DFT results

With r2SCAN+rVV10, we obtain for RbTlHg₂Br₈ [P-1, triclinic] a VBM-referenced center of mass of the occupied Hg 5d partial DOS of -5.73 eV, a 4p orbital population per Br atom (occupied states) of 5.4 and a VBM-referenced center of mass of the occupied Br 4p partial DOS of -1.42 eV.
With r2SCAN+rVV10, we obtain for TlAuSe [Pmma, orthorhombic] a VBM-referenced center of mass of the occupied Se 4p partial DOS of -2.59 eV.
Calculations on KTl₂GaI₄ [P2/m, monoclinic] with r2SCAN+rVV10 yield a VBM-referenced center of mass of the occupied Ga 4s partial DOS of -3.61 eV, a 4p orbital population per Ga atom (occupied states) of 1.0, a 5p orbital population per I atom (occupied states) of 5.3 and a VBM-referenced center of mass of the occupied I 5p partial DOS of -1.92 eV.
With r2SCAN+U+rVV10, we obtain for In₂VBr₄ [Pbam, orthorhombic] a VBM-referenced center of mass of the occupied Br 4p partial DOS of -3.49 eV.